DFT results

Calculations on Al2SnI4Br2 (P1) with r2SCAN+D3(BJ) yield a hole mass (harmonic mean over directions) of 1.061 m_e and an energy of mixing from Al2SnI6 and Al2SnBr6 in the R3 structure of -1.275 meV/atom. With SCAN+rVV10, we obtain for Sr3NiAg (C2/m) a density of states within about 0.2 eV of the Fermi level of 0.788 states/eV per atom. Calculations on Zr at the Sc position (site 2 of 3) in trigonal Sc₃HfC₂Sb₂ (P3m1) (substitution level 1/12) with GGA-PBEsol yield a density of states within about 0.4 eV of the Fermi level of 0.432 states/eV per atom. Calculations on the (100) surface of Pt6Ni5Al (C2/m) (6.5 Å film) with GGA-PBEsol yield a density of states within about 0.2 eV of the Fermi level of 1.359 states/eV per atom, a spin polarisation near the Fermi level of -58.84 % and a largest spin moment on one atom of 0.794 μB. Calculations on Pb at the In position in tetragonal MgIn₂Ga₉ (P4/mmm) (substitution level 1/8) with HSE (remark: doubtful: it includes the strain energy of another functional's geometry) yield a substitution energy of 0.21 eV. Calculations on the (010) surface of Ga3Al3Sb2PAs3 (Cm) (18.4 Å film) with HLE16 yield an ionization energy of 6.14 eV. Calculations on the (100) surface of Sc2Pd3Au4 (C2/m) (8.6 Å film) with GGA-PBEsol yield a density of states within about 0.2 eV of the Fermi level of 0.596 states/eV per atom. Calculations on cubic Ti₈V₃CrIr₄ (Pm3̄m) with WC (remark: doubtful: it includes the strain energy of another functional's geometry) yield a formation energy of -0.54 eV per atom. Calculations on the (110) surface of Ga2GeBi (I-42d) (8.5 Å film) with r2SCAN+SOC yield a work function of 4.13 eV. With GGA-PBEsol, we obtain for Mg3Cd3La8Ge2 (I4/mmm) a volume of 28.2 Å³ per atom. Calculations on a neutral vacant Al site (6-fold site) in rhombohedral La₃Ag₂Al₇ (R3̄m) (48-atom supercell, elemental reference states) with GGA-PBEsol yield a formation energy of 2.16 eV. With r²SCAN, we obtain for tetragonal TiRuAgAl (I4̄m2) a lattice constant a of 3.748 Å and a lattice constant c of 8.589 Å. With PBEsol0, we obtain for a neutral vacant Sn site (3-fold site) in monoclinic PbCdSn₂S₄ (Pm) (32-atom host supercell) (remark: doubtful: the step to a band edge, which was taken from another method's bands, may not hold here) a computed widest gap near the Fermi level of 1.391 eV and a computed gap between filled and empty levels of 1.391 eV. Calculations on Re at the In position in TiAl3-type Pd₃In (I4/mmm) (substitution level 1/8) with optB86b-vdW (remark: doubtful: it includes the strain energy of another functional's geometry) yield a substitution energy of 2.60 eV. Calculations on a (010) film of TiPt2 (about 8 Å thick, with Ni for the outermost Pt) with r²SCAN yield a density of states within about 0.2 eV of the Fermi level of 0.858 states/eV per atom, a spin polarisation near the Fermi level of 5.75 % and a largest spin moment on one atom of 0.818 μB. Calculations on Bi5Se8 (F-43m) with r²SCAN yield a density of states within about 0.4 eV of the Fermi level of 0.346 states/eV per atom. With HSE, we obtain for tetragonal La₃AuZn₂(110) surface (P4/mmm) (d_slab = 5.3 Å) a work function of 2.81 eV. Calculations on a (110) film of ScAg8Zn2 (about 8 Å thick (on the ordered crystal's own axes)) with GGA-PBEsol yield a lattice constant a of 6.624 Å, a lattice constant b of 7.473 Å, a mean distance to the nearest neighbour of 2.717 Å and a height between the outermost atoms of 7.183 Å. Calculations on a Zn substitutional in germanium (substitution level 1/54) with GGA-PBEsol yield a lattice constant a of 5.682 Å, a mean distance from the doped site to its 4 nearest neighbours of 2.388 Å and a change in volume per atom of -0.263 %. With TASK, we obtain for trigonal HgSnSe(112̄0) surface (P3m1) (d_slab = 10.3 Å) an ionization energy of 4.71 eV. With GGA-PBEsol, we obtain for NdAl2Ge2 (P-3m1) (remark: doubtful) a density of states within about 0.2 eV of the Fermi level of 1.444 states/eV per atom. With HSE, we obtain for neutral P on the In site in tetragonal ordered In₀.₈Ga₀.₂P (I4̄) (30-atom supercell, elemental reference states) (remark: doubtful: it includes the strain energy of another functional's geometry) a formation energy of 2.95 eV. Calculations on Ca3Cu7Mg2 (R-3m) with N12 yield a density of states within about 0.4 eV of the Fermi level of 0.500 states/eV per atom. With HSE, we obtain for In at the Si position in tetragonal BeAg₂SiTe₄ (I4̄) (substitution level 1/4) a computed widest gap near the Fermi level of 1.531 eV and a computed gap between filled and empty levels of 0.000 eV.